Calculated properties

According to rev-vdW-DF2, Sc(CH₃CH(CH₂)CH₃)Br₂* on Al–Sc-terminated Al₃Sc(111) has a shortest bond from adsorbate Sc to surface Al of 2.81 Å, a shortest bond from adsorbate Sc to surface Sc of 3.51 Å, a shortest bond from adsorbate Br to surface Sc of 2.73 Å, a shortest bond from adsorbate C to surface Sc of 2.58 Å, a shortest bond from adsorbate H to surface Sc of 2.27 Å and a longest Sc-Br bond length within the adsorbate of 2.71 Å.